Computed values

Within r2SCAN, NaLiHgS₂ (P3m1) is found to have a net moment of 0.00 μB per atom.
Li3AuH (Pm-3m) was studied in anisotropic Eliashberg theory in PBEsol, where its superconducting temperature by anisotropic Eliashberg theory equals 1.0 K.
Within r²SCAN, of the electrons alone, KSbS₂ (C2/c) is found to have a birefringence of 0.708 and a refractive index of 2.307.
Cs₂NaVCl₆ (Fm3̄m) was studied in r²SCAN+rVV10 (remark: the magnetic order is undecided), where its largest atomic moment equals 1.73 μB, its magnetisation equals 0.09 T and its lead of parallel spins over the best other order equals 1 meV per magnetic atom.
Si6ICl2 (C2/m) was studied in r²SCAN+rVV10 with independent particles and HSE06's gap, where its electronic permittivity by independent particles equals 6.94, its spread of the onset of absorption between polarisations equals 0.42 eV, its limiting solar efficiency of a film 500 nm thick equals 8.8 % and its absorption coefficient at 589 nm equals 0.00 per μm.
low-temperature LaIr₂Si₂ was studied in PBEsol, where its logarithmic mean energy of the phonons that couple equals 19.8 meV, its London penetration depth without defects equals 57 nm, its coherence length without defects equals 4083 nm and its product of λ and the phonons' mean square energy equals 256 meV².
Within r²SCAN+rVV10, K₂MgMo₂O₈·2H₂O (P1̄) is found to have an energy of formation of -2.01 eV per atom.
Within HSE06, LiHf₂N₃ (Cmcm) is found to have a computed band gap of 1.82 eV.
KNO₂F(NO₃) (Amm2) (element: O) was studied in r2SCAN, where its mean screening shift of O 1s equals 3.10 eV.
MgS2 (R-3m) was studied in r2SCAN, where its energy of formation equals -1.00 eV per atom.
Within PBEsol with the coupling to phonons, SrAuGeH (P3m1) is found to have a Sommerfeld coefficient γ of 4.33 mJ/(mol K²).
RbAlTiO₄ (P2₁) was studied in G₀W₀@r²SCAN, where its least direct gap by G0W0 from r2SCAN equals 7.02 eV and its excess of the least direct gap over the band gap by G0W0 from r2SCAN equals 0.00 eV.
Hg₄ZrCl₅ (Amm2) (wavelength: 633, thickness: 10) was studied in r²SCAN+rVV10, for the best-conducting or the mean polarisation, where its energy of the lowest plasmon for the best-conducting or the mean polarisation equals 3.20 eV and its photon energy at which transitions between bands give an ε2 of 1 for the best-conducting or the mean polarisation equals 0.73 eV.
Within r²SCAN+rVV10, RbInI₂ (P4/mmm) is found to have a computed Kane energy of the transition across the least direct gap of 1.60 eV and a computed height of the onset of absorption above the band gap of 0.73 eV.
KLi₂YF₆ (Fm3̄m) was studied in HSE06, where its computed least direct gap equals 7.45 eV, its density equals 4.09 g/cm³ and its energy above competing phases equals 275 meV/atom.
Within r2SCAN, V₄MoO₁₃ (Pm) (remark: without LO-TO splitting) is found to have a top optical phonon of 1040 cm⁻¹.